Simulation summary

WSSe (Imm2), sheet, 2 layers; rev-vdW-DF2; reciprocal of the direction-averaged inverse hole effective mass 1.092 m0
ZrTiS2Se2 (P-3m1); DFT (LDA); elastic tensor component C33 70.22 GPa; elastic tensor component C44 23.08 GPa